Simulation summary

| Crystal | Space group | System | Functional | Basal-plane ρλ [10⁻¹⁶ Ω m²] | Product of resistivity and electron mean free path along the c direction [10⁻¹⁶ Ω m²] |
|---|---|---|---|---|---|
| HfTiB2 | R-3m | on the lattice of HfTiC2 | PBE | 7.897 | 8.054 |
| Co2CuIn | P3m1 | on the lattice of Co2CuAl | PBE | 8.329 | 11.41 |
| TaMoC2 | P-3m1 | - | PBE | 8.715 | 9.665 |
| RuNiCo3 | I4mm | - | PBE | 5.986 | 9.119 |